Crystal  Space group  System  Functional  Remark  Enthalpy of formation [eV atom⁻¹]
Ti3N4 (titanium(IV) nitride)  Pnma, no. 62  -  DFT-LDA  doubtful: it includes the strain energy of another functional's geometry  -1.7
Hf2TaSn2Se10  C2/m  sheet, 1 layer  MACE-MPA-0 (machine-learned potential)  doubtful: it includes the strain energy of another functional's geometry  -0.8